crystal; system; theory; remark; E(+1/0) − E_V, with E_V of GaN [eV]
V_N + F near the Al2O3/GaN(0001) interface; interface 1 (Al2O3 on Ga-polar GaN(0001)), 1.5 Å into the GaN; r2SCAN; "one site in one model; a metastable level in HSE06; its depth differs with its charge; the same calculation in HSE06 missed its lab check"; 1.25